Task: estimate the BEEF-vdW, on RPBE's structures result for the (0001) surface of NiAg6Au17 in P-62m (slab: large).
Answer: COOH adsorption energy (BEEF-vdW) -0.36 eV, HCOO adsorption energy (BEEF-vdW) -0.65 eV and BEEF-vdW adsorption energy of COOH relative to that of HCOO 0.29 eV

Task: estimate the BEEF-vdW, on RPBE's structures result for the Au₂As₃ (111) surface in C2/m, monoclinic (slab: large).
Answer: COOH adsorption energy (BEEF-vdW) -0.55 eV, HCOO adsorption energy (BEEF-vdW) -0.64 eV and BEEF-vdW adsorption energy of COOH relative to that of HCOO 0.09 eV